## CoRhRu (I4mm), neutral Ru monovacancy, supercell of 27 atoms
r²SCAN results
remark: doubtful
net spin moment of the cell: 21.39 μB

## iron dititanate (Cmcm), neutral O monovacancy (next to 2 Fe and 2 Ti), supercell of 48 atoms
HSE06 results
calculated gap between filled and empty levels: 0.219 eV
net spin moment of the cell: 22 μB
largest spin moment on one atom: 3.533 μB

## InAgSr$_{3}$ (Cmcm)
r²SCAN results
lattice constant a: 5.737 Å
lattice constant b: 22.19 Å
lattice constant c: 5.729 Å
density: 4.423 g/cm³
mean distance to the nearest neighbour: 3.406 Å
shortest distance between two atoms: 3.378 Å

## tetragonal zirconium dioxide, Ni substitutional on Zr, 1-in-8 replacement
BLYP results
net spin moment of the cell: 4 μB
largest spin moment on one atom: 2.005 μB